First-principles data

CuSr$_{2}$IO$_{6}$ (I4/m) / DFT (r2SCAN) / g(E$_{F}$): 0.10 per eV per atom
FeCu$_{2}$SiS$_{4}$ (I$\bar{4}$2m) / r2SCAN shifted to the HSE06 gap / RI at 589 nm (polarization ⊥ c): 2.70 / refractive index n$_{c}$ at 589 nm: 2.79
Rb$_{6}$PF$_{12}$ (R$\bar{3}$) / DFT (r2SCAN) / ΔE$_{f}$: -2.73 eV/atom
TaBr2F2 (Immm) / r2SCAN+rVV10 / modulus of elasticity in shear: 12.7 GPa / Young's modulus: 31.6 GPa / Poisson ratio: 0.25 / theoretical density: 5.94 g/cm3 / inverse volume compressibility: 17.1 GPa / universal elastic anisotropy (A$_{U}$): 2.7